Calculated properties

Compound & Symmetry & Case & Method & Result \\
\hline
(010) ordered Hf0.5ZrTi0.5N surface & Amm2 & 7.6 Å thick film & PBEsol & surface energy 2.4 J/m² \\
Zn4LuY3P4O4 & Pm & - & PBEsol & volume 16 Å³ per atom \\